Computed values

r²SCAN+rVV10 gives tetragonal AsLiNa2Se4 [I-4] an energy offset between the first and second valence bands of 0.00 eV.
r²SCAN gives tetragonal O2Zr [P42/nmc] an energy offset between the first and second valence bands of 0.00 eV.
r²SCAN gives rhombohedral F6InRh [R-3] an energy offset between the first and second valence bands of 0.00 eV.
r²SCAN+rVV10 predicts that hexagonal BiNa2PRb4 [P-6m2] has an energy offset between the first and second valence bands of 0.00 eV.
r²SCAN gives hexagonal Ba4Nd4O15PtZn3 [P63mc] an energy offset between the first and second valence bands of 0.00 eV.
r²SCAN+rVV10 predicts that monoclinic C6H14O6 [P21] has an energy offset between the first and second valence bands of 0.00 eV.
r²SCAN predicts that Rb2ZnGe [Cmcm] has an energy offset between the first and second valence bands of 0.67 eV.
r²SCAN gives tetragonal AgAl3As2Se2 [P-4m2] an energy offset between the first and second valence bands of 0.00 eV.